DFT results

Task: estimate the PBEsol result for MoIr in R3̄m.
Answer: ΔE_f -0.13 eV atom⁻¹

Task: estimate the r2SCAN result for TaZr₂SnSe₃S₅ in P3m1 (remark: doubtful: it includes the strain energy of another functional's geometry).
Answer: ΔE_f -1.04 eV atom⁻¹

Task: estimate the r2SCAN result for In4PAs2Sb in R3m (remark: doubtful: it includes the strain energy of another functional's geometry).
Answer: ΔE_f -0.32 eV atom⁻¹

Q: What does LDA give for ThIrIn in P6̄2m (remark: doubtful: it includes the strain energy of another functional's geometry)?
A: The ΔE_f is -0.77 eV atom⁻¹.

Q: What does PET-MAD-S 1.6 (machine-learned potential) give for tin selenide in P6₃/mmc (remark: doubtful: it includes the strain energy of another functional's geometry)?
A: The ΔE_f is -0.36 eV atom⁻¹.
Measurements on SnSe (Pnma) find a formation enthalpy of -88.7 kJ/mol (298.15 K).

Q: What does PBE give for RhPtO₄ in Pmmm?
A: The ΔE_f is -0.60 eV atom⁻¹.

Task: estimate the SevenNet-l3i5 (machine-learned potential) result for Mg₃Zn₄O₇ in R3m.
Answer: ΔE_f -1.93 eV atom⁻¹

Q: What does PBE+D3 give for ordered In₀.₂₅Ga₀.₇₅As₀.₅Sb₀.₅ in Cmm2?
A: The ΔE_f is -0.21 eV atom⁻¹.

Q: What does PET-OMAD-S (machine-learned potential) give for Ga₃N₂Bi in I4̄m2?
A: The ΔE_f is -0.16 eV atom⁻¹.

Q: What does MACE-MPA-0 (machine-learned potential) give for Zr₂SiN₄ in Fd3̄m?
A: The ΔE_f is -1.19 eV atom⁻¹.

Task: estimate the PET-OMat-S (machine-learned potential) result for CaMgAsI in Pmm2.
Answer: ΔE_f -0.92 eV atom⁻¹

Task: estimate the PBEsol result for SrHfBr2 in P-3m1.
Answer: ΔE_f -0.81 eV atom⁻¹

Task: estimate the rev-vdW-DF2 result for ordered GeS₀.₂Se₀.₄Te₀.₄ in Imm2 (remark: doubtful: it includes the strain energy of another functional's geometry).
Answer: ΔE_f -0.18 eV atom⁻¹

Q: What does PBEsol give for HfSn₃O₈ in P2/m?
A: The ΔE_f is -2.24 eV atom⁻¹.

Task: estimate the r²SCAN+rVV10 result for CuIn in R3̄m.
Answer: ΔE_f 0.18 eV atom⁻¹

Q: What does SevenNet-0 (machine-learned potential) give for Sr₃Hf₂ZrO₉ in P4/mmm?
A: The ΔE_f is -3.34 eV atom⁻¹.